Computed values

Formula & Symmetry & Case & Method & Formation energy E$_{f}$ [eV] \\
\hline
MoB4 & Immm & neutral H interstitial, 40-atom cell, B-rich & PET-OMat-S (machine-learned potential) & 1.30 \\
rhombohedral Hf$_{2}$CuAl$_{3}$ & R$\bar{3}$m & neutral Cu on the Al site (Cu$_{Al}$), 24-atom cell, from the pure elements & PET-OMat-S (machine-learned potential) & 0.54 \\